DFT results

When Sc6Sn2CN in P4/mmm is calculated with r2SCAN meta-GGA, the stiffness coefficient c11 is 232 GPa, the stiffness coefficient c12 is 51.4 GPa, the stiffness coefficient c13 is 51.7 GPa, the stiffness coefficient c33 is 234 GPa, the stiffness coefficient c44 is 84.0 GPa and the stiffness coefficient c66 is 83.8 GPa.